Computed values

uncoated RuAl(110) substrate, ordered monolayer of the carboxylic acid C12H25NO2 (R-COOH → RCOO* + ½ H2, R = 11-aminoundecyl), 3.19 molecules per nm², 2 per cell
functional: rev-vdW-DF2
remark: this kind of calculation missed its lab check; r2SCAN+rVV10's magnetism here may be an artefact; such changes were mostly too negative
change in work function after coating (Δφ): -1.85 eV